First-principles data

Task: estimate the PBEsol result for the neutral Te<sub>Mn</sub> defect in rhombohedral MnZnTe<sub>2</sub> [R3m] (28-atom supercell, elemental reference states) (remark: not the ground state).
Answer: energy of formation 0.40 eV

Q: What does PBEsol give for the neutral V<sub>Pt</sub> defect in orthorhombic platinum digermanide [Pnnm] (24-atom simulation cell, Pt-rich chemical potentials)?
A: The energy of formation is 2.51 eV.

Task: estimate the r²SCAN result for the neutral V<sub>Zn</sub> defect (site 2 of 2) in hexagonal CdZn<sub>2</sub>Se<sub>3</sub> [P6<sub>3</sub>mc] (48-atom supercell, elemental reference states).
Answer: energy of formation 3.65 eV

Q: What does PET-MAD-S 1.6 (machine-learned potential) give for the neutral V<sub>Rh</sub> defect in trigonal RhPt<sub>2</sub> [P-3m1] (biaxially strained by +1.5% in the (0001) plane ({111} in cubic notation), cell of 27 atoms, rhodium-rich conditions)?
A: The energy of formation is 1.45 eV.

Q: What does rVV10 give for the neutral V<sub>Cr</sub> defect in rhombohedral chromium(III) chloride (32-atom simulation cell, Cr-rich chemical potentials)?
A: The energy of formation is 5.28 eV.

Task: estimate the LDA result for the neutral V<sub>Ga</sub> defect in tetragonal In<sub>2</sub>GaAs<sub>3</sub> [I-4m2] (30-atom supercell, elemental reference states).
Answer: energy of formation 3.25 eV

Task: estimate the SCAN result for the neutral V<sub>O</sub> defect (site 1 of 2) in tetragonal HfZrSi<sub>2</sub>O<sub>8</sub> [I-4m2] (36-atom supercell, elemental reference states) (remark: doubtful: it includes the strain energy of another functional's geometry).
Answer: energy of formation 6.11 eV

Q: What does PBEsol give for the neutral V<sub>Ti</sub> defect in C49 titanium disilicide (30-atom simulation cell, Si-rich chemical potentials)?
A: The energy of formation is 0.99 eV.

Q: What does PET-OMAD-S (machine-learned potential) give for a neutral Nb vacancy (site 1 of 2) in TaNbN2 [Pmm2] (24-atom cell, from the pure elements)?
A: The energy of formation is 2.95 eV.

Task: estimate the PBEsol result for the neutral V<sub>Cd</sub> defect (site 3 of 4) in triclinic Cd<sub>4</sub>Zn<sub>4</sub>STe<sub>7</sub> [P1] (32-atom supercell, elemental reference states) (remark: doubtful: it includes the strain energy of another functional's geometry).
Answer: energy of formation 2.39 eV

Q: What does PET-MAD-S 1.6 (machine-learned potential) give for a neutral Hf vacancy (site 1 of 2) in a sheet of Hf2Te3S3 (32-atom cell, from the pure elements)?
A: The energy of formation is 4.85 eV.

Task: estimate the LDA result for the neutral S<sub>Pb</sub> defect in orthorhombic PbSnS<sub>2</sub> [Amm2] (24-atom supercell, elemental reference states) (remark: doubtful: it includes the strain energy of another functional's geometry).
Answer: energy of formation 2.42 eV

Task: estimate the MACE-MPA-0+D3(BJ) (machine-learned potential) result for a neutral C-on-Si antisite (site 4 of 5) in SnSi5C6 [P3m1] (48-atom cell, from the pure elements).
Answer: energy of formation 4.11 eV

Task: estimate the PBEsol result for the neutral V<sub>P</sub> defect in cubic In<sub>4</sub>AsP<sub>3</sub> [P-43m] (32-atom supercell, elemental reference states) (remark: doubtful: it includes the strain energy of another functional's geometry).
Answer: energy of formation 2.71 eV

Task: estimate the r²SCAN result for the neutral Ge<sub>Si</sub> defect in trigonal SiGe [P-3m1] (36-atom simulation cell, Si-rich chemical potentials) (remark: doubtful: it includes the strain energy of another functional's geometry).
Answer: energy of formation -0.13 eV

Task: estimate the r2SCAN+rVV10 result for the neutral V<sub>Mo</sub> defect in trigonal TaMoS<sub>2</sub>Se<sub>2</sub> [P3m1] (24-atom supercell, elemental reference states) (remark: doubtful: it includes the strain energy of another functional's geometry).
Answer: energy of formation 5.94 eV